DFT results

- amorphous ZrO2 between TiN(001) electrodes with 5.2 more O per nm², Ti atom (bonded to 5 N at 2.03 to 2.16 Å and 1 O at 2.19 Å; bonded to the added O; 2.1 Å into the electrode from the electrode's outer plane) at O on N's site (4.3 Å into the electrode from the electrode's outer plane) in a stack: PBEsol ΔSCF on r2SCAN geometries (remark: atoms' shifts narrowly missed their lab check; one small model of the interface) Ti 2p CLS vs. the same atom with the defect absent 0.10 eV, Ti 2p ΔBE, initial-state part (with defect minus without, same atom) 0.20 eV, Ti 2p chemical shift due to final-state effects, relative to the same atom in the defect-free system -0.10 eV